MgTiMo(PO4)3 (No. 161) by r2SCAN+U => field gradient Vzz (P) 2.27 ×10²¹ V/m², field gradient's asymmetry (P) 0.85
Ba3Sr4(BO3)3F5 (No. 186) by r2SCAN => field gradient Vzz (Ba) 9.34 ×10²¹ V/m², field gradient's asymmetry (Ba) 0.12, quadrupole coupling size (Ba) 53.3 MHz, highest NQR line (Ba) 26.7 MHz, field gradient Vzz (B) 2.59 ×10²¹ V/m², field gradient's asymmetry (B) 0.03
Y2Mn3Al9 (No. 63) by r2SCAN => field gradient Vzz (Y) -1.39 ×10²¹ V/m², field gradient's asymmetry (Y) 0.20
LaCo2Al (No. 194) by r2SCAN => field gradient Vzz (La) -12.3 ×10²¹ V/m², field gradient's asymmetry (La) 0.00, quadrupole coupling size (La) 61.1 MHz, highest NQR line (La) 13.1 MHz, field gradient Vzz (Co) 6.48 ×10²¹ V/m², field gradient's asymmetry (Co) 0.00
CsSm2Ag3Te5 (Cmcm) by r2SCAN+rVV10 => field gradient Vzz (Cs) 3.84 ×10²¹ V/m², field gradient's asymmetry (Cs) 0.59, quadrupole coupling size (Cs) 0.318 MHz, highest NQR line (Cs) 0.066 MHz
CrRh4AgGa2 (No. 123) by r2SCAN => field gradient Vzz (Ag) 0.35 ×10²¹ V/m², field gradient's asymmetry (Ag) 0.00
La7Co2Ag2 (No. 44) by r2SCAN => field gradient Vzz (Co) 4.23 ×10²¹ V/m², field gradient's asymmetry (Co) 0.56, quadrupole coupling size (Co) 42.9 MHz, highest NQR line (Co) 8.90 MHz
CePd2GeSi (No. 107) by r2SCAN => field gradient Vzz (Pd) 1.66 ×10²¹ V/m², field gradient's asymmetry (Pd) 0.15, quadrupole coupling size (Pd) 26.5 MHz, highest NQR line (Pd) 7.90 MHz, field gradient Vzz (Ge) 3.94 ×10²¹ V/m², field gradient's asymmetry (Ge) 0.00